Simulation summary

Crystal	Space group	Case	Functional	Remark	Result
hafnium oxide (HfO₂)	No. 29	Ta–Al complex (Ta_{Hf}–Al_{Hf}), charge -1, spin 1/2, about C1 symmetry, nucleus: Hf with 7 O at 2.03 to 2.29 Å, 3.46 Å from the atom with the most spin	PBEsol on HSE06 geometries	the electron may be partly the host's own	net spin on the atom (in its Voronoi cell) 0.004 electrons
4H-silicon carbide	-	vacancy–S complex (V_{Si}–S_{C}), 4H polytype, charge +1, spin 3/2, on the hexagonal site of Si and the quasi-cubic site of C, about Cs symmetry, nucleus: Si with 4 C at 1.84 to 1.89 Å, 1.84 Å from the atom with the most spin	HSE06	a state with opposed spins is lower; the ground state is unsure	net spin on the atom (in its Voronoi cell) 0.010 electrons; net s spin on the atom (in its PAW sphere) -0.004 electrons; net p spin on the atom (in its PAW sphere) -0.008 electrons; net d spin on the atom (in its PAW sphere) 0.012 electrons